TASK run on an In vacancy near the interface of Al2O3 on cation-terminated In0.5Ga0.5As(001), 9.3 Å into the In0.5Ga0.5As from interface 2, the lower cation-terminated (001) face of In0.5Ga0.5As against Al2O3, at a site bonded to 4 As (remark: one site in one model; the defect moves or rebonds away from this site; the same calculation in HSE06 missed its lab check) finished: disproportionation energy U_eff for 2 D^q → D^(q+1) + D^(q−1), q = +2 = -0.58 eV
r²SCAN run on reconstructed bare monoclinic HfO2(001) with O then replaced by 2 Cl at 5.7 per nm², recoil ejection of HfCl4 from the surface, whole-group outward normal kick of HfCl4 (shared ligands counted), surface bonds 2 Hf-O + 3 Cl-Hf, Hf depth 2.26 Å below the highest atom, 1.06 nm² cell at 0 K finished: mean length of its Hf-O bonds to the surface before the kick = 2.04 angstrom, mean length of its Cl-Hf bonds to the surface before the kick = 2.62 angstrom, mean Hf-Cl bond length within the group before the kick = 2.47 angstrom, summed Bader atomic charges of the moiety before the momentum kick = -0.12 e, q_Bader of the kicked Hf (before the kick) = 2.47 e, avg. Bader charge (bonded Hf neighbors, pre-kick) = 2.56 e